DFT results

Crystal	Symmetry	Functional	Electronic mean free path ℓ at T = 300 K [nm]
CeCoSi2	#63	phonons alone in PBEsol, at 300 K	5.2
epsilon-H2Hf	#139	phonons alone in PBEsol, at 300 K	16.9
Li2TaH5	R-3m	phonons alone in PBEsol, at 300 K	2.8
NbSbTc2	#225	phonons alone in r²SCAN, at 300 K	16.8
SnTh	#225	phonons alone in r²SCAN, at 300 K	21.7
MgRh2Sc	#225	phonons alone in PBEsol, at 300 K	20.3
Mo3Ti	#225	phonons alone in PBEsol, at 300 K	9.8
BiMgPd	#216	phonons alone in PBEsol, at 300 K	12.8
PdTe	#160	phonons alone in PBEsol, at 300 K	6.0
ILa2Ni2	#11	phonons alone in r²SCAN, at 300 K	2.7
B4CaCo	#65	phonons alone in PBEsol, at 300 K	14.9
CaScNb2N4	P-3m1	phonons alone in PBEsol, at 300 K	3.8
Al2PSiSr	#156	phonons alone in PBEsol, at 300 K	7.0
Au2Sc	#139	phonons alone in PBEsol, at 300 K	17.1
NOSc2	#141	phonons alone in PBEsol, at 300 K	11.1
ScZr2ON2	I4/mmm	phonons alone in PBEsol, at 300 K	6.7
Ag2Li2Pd	#166	phonons alone in r²SCAN, at 300 K	29.6
MgPt	#123	phonons alone in PBEsol, at 300 K	48.2
Sc2SeTe	#187	phonons alone in PBEsol, at 300 K	4.8
Ag3BiMg4	#123	phonons alone in PBEsol, at 300 K	12.7
PtCdIn	P4/nmm	phonons alone in PBEsol, at 300 K	17.5
YSe	R3m	phonons alone in r²SCAN, at 300 K	11.0
GaIn2Ni3	#187	phonons alone in PBEsol, at 300 K	14.6
NbV2	#227	phonons alone in r²SCAN, at 300 K	1.6